With HSE06, we obtain for Li2VF6 (space group P4_2/mnm, tetragonal) a calculated gap between filled and empty levels of 3.437 eV and a largest spin moment on one atom of 0.966 μB.